DFT results

Compound	Case	Theory	Remark	Result
AlCl adsorbed on Al/Ni-terminated NiAl(110)	-	rev-vdW-DF2	-	minimum bond length from adsorbed-species aluminum to surface nickel 2.35 Å; shortest adsorbate-surface Al-Al bond length 2.79 Å; r(Al–Cl) within the adsorbate 2.10 Å
AlCl3/Ni(111), clean surface	non-dissociative adsorption, θ = 1.20 nm⁻²	rev-vdW-DF2	at best metastable, as a reacted form is lower in r2SCAN+rVV10	min. d(Al–Ni), adsorbate Al to surface Ni 2.35 Å